## glassy 56.2ZrO2–39.6HfO2–4.2Lu2O3 (mol%)
r2SCAN+rVV10 results
remark: a learned potential made the glass; this method failed its lab check; its conductivities tend to be low
Allen–Feldman thermal conductivity κ_AF at T = 100 K: 0.446 W/(m K)
Allen–Feldman thermal conductivity κ_AF at T = 150 K: 0.628 W/(m K)
Allen–Feldman thermal conductivity κ_AF at T = 200 K: 0.763 W/(m K)
Allen–Feldman thermal conductivity κ_AF at T = 250 K: 0.858 W/(m K)
Allen–Feldman thermal conductivity κ_AF at T = 400 K: 1.01 W/(m K)
Allen–Feldman thermal conductivity κ_AF at T = 500 K: 1.06 W/(m K)

## glassy 88.3HfO2–11.7Ta2O5 (mol%)
r2SCAN+rVV10 results
remark: a learned potential made the glass; this method failed its lab check; its conductivities tend to be low
Allen–Feldman thermal conductivity κ_AF at T = 100 K: 0.390 W/(m K)
Allen–Feldman thermal conductivity κ_AF at T = 150 K: 0.534 W/(m K)
Allen–Feldman thermal conductivity κ_AF at T = 200 K: 0.644 W/(m K)
Allen–Feldman thermal conductivity κ_AF at T = 250 K: 0.727 W/(m K)
Allen–Feldman thermal conductivity κ_AF at T = 400 K: 0.863 W/(m K)
Allen–Feldman thermal conductivity κ_AF at T = 500 K: 0.907 W/(m K)

## glassy Hf0.65Al0.35O0.73N0.73
r2SCAN+rVV10 results
remark: a learned potential made the glass; this method failed its lab check; its conductivities tend to be low
Allen–Feldman thermal conductivity κ_AF at T = 600 K: 0.963 W/(m K)

## glassy C50H50 (ρ = 1.738 g/cm³)
r2SCAN+rVV10 results
remark: a learned potential made the glass; this method failed its lab check; its conductivities tend to be low
Allen–Feldman thermal conductivity κ_AF at T = 600 K: 1.17 W/(m K)

## amorphous C52Si24N14O10 at 2.413 g/cm³
r2SCAN+rVV10 results
remark: a learned potential made the glass; this method failed its lab check; its conductivities tend to be low
Allen–Feldman thermal conductivity κ_AF at T = 100 K: 0.414 W/(m K)
Allen–Feldman thermal conductivity κ_AF at T = 150 K: 0.670 W/(m K)
Allen–Feldman thermal conductivity κ_AF at T = 200 K: 0.874 W/(m K)
Allen–Feldman thermal conductivity κ_AF at T = 250 K: 1.03 W/(m K)
Allen–Feldman thermal conductivity κ_AF at T = 400 K: 1.31 W/(m K)
Allen–Feldman thermal conductivity κ_AF at T = 500 K: 1.41 W/(m K)

## glassy Ge24Si10Se41Te25
r2SCAN+rVV10 results
remark: a learned potential made the glass; this method failed its lab check; its conductivities tend to be low
Allen–Feldman thermal conductivity κ_AF at T = 100 K: 0.127 W/(m K)
Allen–Feldman thermal conductivity κ_AF at T = 150 K: 0.134 W/(m K)
Allen–Feldman thermal conductivity κ_AF at T = 200 K: 0.137 W/(m K)
Allen–Feldman thermal conductivity κ_AF at T = 250 K: 0.139 W/(m K)
Allen–Feldman thermal conductivity κ_AF at T = 400 K: 0.141 W/(m K)
Allen–Feldman thermal conductivity κ_AF at T = 500 K: 0.141 W/(m K)

## amorphous Sb21S65Te14
r2SCAN+rVV10 results
remark: a learned potential made the glass; this method failed its lab check; its conductivities tend to be low
Allen–Feldman thermal conductivity κ_AF at T = 600 K: 0.175 W/(m K)

## glassy Si0.59Al0.25La0.16O1.154N0.427
r2SCAN+rVV10 results
remark: a learned potential made the glass; this method failed its lab check; its conductivities tend to be low
Allen–Feldman thermal conductivity κ_AF at T = 100 K: 0.382 W/(m K)
Allen–Feldman thermal conductivity κ_AF at T = 150 K: 0.565 W/(m K)
Allen–Feldman thermal conductivity κ_AF at T = 200 K: 0.701 W/(m K)
Allen–Feldman thermal conductivity κ_AF at T = 250 K: 0.800 W/(m K)
Allen–Feldman thermal conductivity κ_AF at T = 400 K: 0.974 W/(m K)
Allen–Feldman thermal conductivity κ_AF at T = 500 K: 1.03 W/(m K)

## glassy 82.4HfO2–17.6Ga2O3 (mol%)
r2SCAN+rVV10 results
remark: a learned potential made the glass; this method failed its lab check; its conductivities tend to be low
Allen–Feldman thermal conductivity κ_AF at T = 600 K: 0.942 W/(m K)

## glassy C74H26 (ρ = 1.792 g/cm³)
r2SCAN+rVV10 results
remark: a learned potential made the glass; this method failed its lab check; its conductivities tend to be low
Allen–Feldman thermal conductivity κ_AF at T = 100 K: 0.343 W/(m K)
Allen–Feldman thermal conductivity κ_AF at T = 150 K: 0.563 W/(m K)
Allen–Feldman thermal conductivity κ_AF at T = 200 K: 0.763 W/(m K)
Allen–Feldman thermal conductivity κ_AF at T = 250 K: 0.935 W/(m K)
Allen–Feldman thermal conductivity κ_AF at T = 400 K: 1.30 W/(m K)
Allen–Feldman thermal conductivity κ_AF at T = 500 K: 1.44 W/(m K)

## glassy 57.7Ta2O5–29.3ZrO2–4.9Al2O3–8.1SiO2 (mol%)
r2SCAN+rVV10 results
remark: a learned potential made the glass; this method failed its lab check; its conductivities tend to be low
Allen–Feldman thermal conductivity κ_AF at T = 100 K: 0.368 W/(m K)
Allen–Feldman thermal conductivity κ_AF at T = 150 K: 0.496 W/(m K)
Allen–Feldman thermal conductivity κ_AF at T = 200 K: 0.589 W/(m K)
Allen–Feldman thermal conductivity κ_AF at T = 250 K: 0.657 W/(m K)
Allen–Feldman thermal conductivity κ_AF at T = 400 K: 0.776 W/(m K)
Allen–Feldman thermal conductivity κ_AF at T = 500 K: 0.816 W/(m K)

## amorphous La74Al20Zr6 oxide
r2SCAN+rVV10 results
remark: a learned potential made the glass; this method failed its lab check; its conductivities tend to be low
Allen–Feldman thermal conductivity κ_AF at T = 600 K: 0.824 W/(m K)